Computed values

PET-MAD-S 1.6 (machine-learned potential) gives Pd6Cu6InSn2 (C2/m) a Voigt–Reuss–Hill shear modulus of 29.19 GPa, a polycrystalline Young's modulus (Hill) of 81.23 GPa, a maximum zone-centre phonon frequency ω_max of the modelled cell of 196.5 cm⁻¹, a ΔH_mix relative to Pd2Cu2Sn (C2/m) and Pd2Cu2In (C2/m) of -0.598 meV per atom, a VRH Poisson's ratio of 0.392 and a longitudinal wave speed cL in a polycrystal of 3.990 km/s.
PET-OMat-S (machine-learned potential) gives Ru2Ni3Al5 (Cmmm) a Voigt–Reuss–Hill shear modulus of 77.82 GPa, a polycrystalline Young's modulus (Hill) of 202.8 GPa, a VRH Poisson's ratio of 0.303, a longitudinal wave speed cL in a polycrystal of 6.400 km/s, a transverse elastic wave velocity in the polycrystal of 3.404 km/s and a Debye temperature (elastic) of 485.5 K.
PET-OMAD-S (machine-learned potential) predicts that Sn6Se4S (C2) has a Voigt–Reuss–Hill shear modulus of 11.54 GPa, a polycrystalline Young's modulus (Hill) of 31.56 GPa, a maximum zone-centre phonon frequency ω_max of the modelled cell of 185.0 cm⁻¹, a VRH Poisson's ratio of 0.368, a longitudinal wave speed cL in a polycrystal of 2.968 km/s and a transverse elastic wave velocity in the polycrystal of 1.358 km/s.
PET-MAD-S 1.6 (machine-learned potential) predicts that Y2PdGe (P21/m) has a Voigt–Reuss–Hill shear modulus of 39.32 GPa, a polycrystalline Young's modulus (Hill) of 101.8 GPa, a VRH Poisson's ratio of 0.295, a longitudinal wave speed cL in a polycrystal of 4.576 km/s, a transverse elastic wave velocity in the polycrystal of 2.467 km/s and a Debye temperature (elastic) of 288.6 K.
PET-OMat-S (machine-learned potential) predicts that Ta3Se4 (P63/m) has a Voigt–Reuss–Hill shear modulus of 43.93 GPa, a polycrystalline Young's modulus (Hill) of 110.3 GPa, a stiffness matrix element C11 of 106.7 GPa, a stiffness matrix element C12 of 40.52 GPa, a stiffness matrix element C13 of 59.04 GPa and a stiffness matrix element C33 of 174.5 GPa.
PET-OMAD-S (machine-learned potential) predicts that Pd3In (Fmmm) has a Voigt–Reuss–Hill shear modulus of 50.40 GPa, a polycrystalline Young's modulus (Hill) of 137.0 GPa, a VRH Poisson's ratio of 0.359, a longitudinal wave speed cL in a polycrystal of 4.457 km/s, a transverse elastic wave velocity in the polycrystal of 2.092 km/s and a Debye temperature (elastic) of 280.3 K.
PET-OMat-S (machine-learned potential) gives Mg5MnPt6 (Immm) a Voigt–Reuss–Hill shear modulus of 61.41 GPa, a polycrystalline Young's modulus (Hill) of 158.8 GPa, a VRH Poisson's ratio of 0.293, a longitudinal wave speed cL in a polycrystal of 4.206 km/s, a transverse elastic wave velocity in the polycrystal of 2.275 km/s and a Debye temperature (elastic) of 301.8 K.
PET-OMat-S (machine-learned potential) predicts that Hf2Ni4ZnGa (P-3m1) has a Voigt–Reuss–Hill shear modulus of 61.89 GPa, a polycrystalline Young's modulus (Hill) of 164.2 GPa, a stiffness matrix element C11 of 246.8 GPa, a stiffness matrix element C12 of 126.8 GPa, a stiffness matrix element C13 of 105.5 GPa and a stiffness matrix element C33 of 254.3 GPa.
PET-OMat-S (machine-learned potential) gives Ba2Co3O5 (Immm) a Voigt–Reuss–Hill shear modulus of 44.35 GPa, a polycrystalline Young's modulus (Hill) of 112.8 GPa, a maximum zone-centre phonon frequency ω_max of the modelled cell of 541.9 cm⁻¹, a VRH Poisson's ratio of 0.272, a longitudinal wave speed cL in a polycrystal of 4.833 km/s and a transverse elastic wave velocity in the polycrystal of 2.706 km/s.
PET-OMat-S (machine-learned potential) gives Ni5Si2 (Cccm) a Voigt–Reuss–Hill shear modulus of 52.34 GPa, a polycrystalline Young's modulus (Hill) of 144.3 GPa, a VRH Poisson's ratio of 0.379, a longitudinal wave speed cL in a polycrystal of 5.996 km/s, a transverse elastic wave velocity in the polycrystal of 2.648 km/s and a Debye temperature (elastic) of 398.8 K.
PET-OMat-S (machine-learned potential) predicts that Ti5In6 (Immm) has a Voigt–Reuss–Hill shear modulus of 32.85 GPa, a polycrystalline Young's modulus (Hill) of 87.08 GPa, a VRH Poisson's ratio of 0.326, a longitudinal wave speed cL in a polycrystal of 4.285 km/s, a transverse elastic wave velocity in the polycrystal of 2.179 km/s and a Debye temperature (elastic) of 266.7 K.
PET-MAD-S 1.6 (machine-learned potential) predicts that Ba2Ag4SnGe3 (Amm2) has a Voigt–Reuss–Hill shear modulus of 29.10 GPa, a polycrystalline Young's modulus (Hill) of 74.82 GPa, a maximum zone-centre phonon frequency ω_max of the modelled cell of 217.3 cm⁻¹, a ΔH_mix relative to BaAg2Sn2 (I4/mmm) and BaAg2Ge2 (I4/mmm) of 4.821 meV per atom, a VRH Poisson's ratio of 0.285 and a longitudinal wave speed cL in a polycrystal of 3.658 km/s.
PET-OMAD-S (machine-learned potential) predicts that LiCuHPS4 (P1) has a Voigt–Reuss–Hill shear modulus of 16.04 GPa, a polycrystalline Young's modulus (Hill) of 41.25 GPa, a maximum zone-centre phonon frequency ω_max of the modelled cell of 1753 cm⁻¹, a VRH Poisson's ratio of 0.286, a longitudinal wave speed cL in a polycrystal of 4.378 km/s and a transverse elastic wave velocity in the polycrystal of 2.397 km/s.
MACE-MPA-0 (machine-learned potential) predicts that KRbSn2S2O (C2/m) (remark: doubtful: it relaxed to a cell whose proportions differ from the given one's by over 8%) has a Voigt–Reuss–Hill shear modulus of 8.25 GPa, a polycrystalline Young's modulus (Hill) of 21.72 GPa, a maximum zone-centre phonon frequency ω_max of the modelled cell of 553.2 cm⁻¹, a ΔH_mix relative to KRbSn2O3 (R-3m) and KRbSn2S3 (R-3m) of -3.757 meV per atom, a VRH Poisson's ratio of 0.316 and a longitudinal wave speed cL in a polycrystal of 3.093 km/s.
DFT (PBEsol) gives ZnTiO3 (Cmc21) a Voigt–Reuss–Hill shear modulus of 63.67 GPa, a polycrystalline Young's modulus (Hill) of 168.7 GPa, a VRH Poisson's ratio of 0.325, a longitudinal wave speed cL in a polycrystal of 6.925 km/s and a transverse elastic wave velocity in the polycrystal of 3.528 km/s.
EAM (force field) gives PtNiCu6 (C2/m) a Voigt–Reuss–Hill shear modulus of 60.66 GPa, a polycrystalline Young's modulus (Hill) of 160.1 GPa, a VRH Poisson's ratio of 0.320, a longitudinal wave speed cL in a polycrystal of 4.495 km/s, a transverse elastic wave velocity in the polycrystal of 2.312 km/s and a Debye temperature (elastic) of 340.4 K.
PET-OMat-S (machine-learned potential) predicts that Y2Ni8InSnAl4 (C2/m) has a Voigt–Reuss–Hill shear modulus of 36.66 GPa, a polycrystalline Young's modulus (Hill) of 96.85 GPa, a maximum zone-centre phonon frequency ω_max of the modelled cell of 350.8 cm⁻¹, a ΔH_mix relative to YNi4SnAl2 (R-3m) and YNi4InAl2 (R-3m) of 0.820 meV per atom, a VRH Poisson's ratio of 0.321 and a longitudinal wave speed cL in a polycrystal of 4.618 km/s.
EAM (force field) gives CoNi4Al3 (Cmmm) (remark: doubtful: it relaxed to a cell whose proportions differ from the given one's by over 8%) a Voigt–Reuss–Hill shear modulus of 68.93 GPa, a polycrystalline Young's modulus (Hill) of 184.1 GPa, a maximum zone-centre phonon frequency ω_max of the modelled cell of 397.9 cm⁻¹, a ΔH_mix relative to Co5Al3 (Cmmm) and Ni5Al3 (Cmmm) of -20.58 meV per atom, a VRH Poisson's ratio of 0.335 and a longitudinal wave speed cL in a polycrystal of 6.441 km/s.
DFT (PBEsol) gives Hg2Zn3SeTe4 (R3m) a Voigt–Reuss–Hill shear modulus of 19.10 GPa, a polycrystalline Young's modulus (Hill) of 50.62 GPa, a stiffness matrix element C11 of 76.91 GPa, a stiffness matrix element C12 of 34.64 GPa, a stiffness matrix element C13 of 31.08 GPa and a stiffness matrix element C33 of 86.63 GPa.
PET-OMat-S (machine-learned potential) predicts that SiGe5C4 (Cm) has a Voigt–Reuss–Hill shear modulus of 108.6 GPa, a polycrystalline Young's modulus (Hill) of 258.5 GPa, a maximum zone-centre phonon frequency ω_max of the modelled cell of 742.4 cm⁻¹, a ΔH_mix relative to Ge3C2 (Imm2) and Si3C2 (Imm2) of -20.41 meV per atom, a VRH Poisson's ratio of 0.190 and an empirically estimated Vickers hardness of 16.40 GPa.
DFT (PBEsol) predicts that Ba4GeTeI2 (P2/m) has a Voigt–Reuss–Hill shear modulus of 12.16 GPa, a polycrystalline Young's modulus (Hill) of 30.74 GPa, a VRH Poisson's ratio of 0.264, a longitudinal wave speed cL in a polycrystal of 2.771 km/s, a transverse elastic wave velocity in the polycrystal of 1.569 km/s and a Debye temperature (elastic) of 149.2 K.
PET-OMat-S (machine-learned potential) gives Pd7SnP2 (Fmmm) a Voigt–Reuss–Hill shear modulus of 42.46 GPa, a polycrystalline Young's modulus (Hill) of 116.2 GPa, a VRH Poisson's ratio of 0.368, a longitudinal wave speed cL in a polycrystal of 4.585 km/s, a transverse elastic wave velocity in the polycrystal of 2.094 km/s and a Debye temperature (elastic) of 279.6 K.
MACE-MPA-0 (machine-learned potential) gives YNiP2 (I-4m2) a Voigt–Reuss–Hill shear modulus of 68.94 GPa, a polycrystalline Young's modulus (Hill) of 172.5 GPa, a stiffness matrix element C11 of 222.4 GPa, a stiffness matrix element C12 of 54.70 GPa, a stiffness matrix element C13 of 78.24 GPa and a stiffness matrix element C33 of 173.9 GPa.
MACE-MPA-0 (machine-learned potential) predicts that NiCuAl (I4mm) has a Voigt–Reuss–Hill shear modulus of 37.66 GPa, a polycrystalline Young's modulus (Hill) of 104.0 GPa, a stiffness matrix element C11 of 149.3 GPa, a stiffness matrix element C12 of 147.2 GPa, a stiffness matrix element C13 of 129.0 GPa and a stiffness matrix element C33 of 203.2 GPa.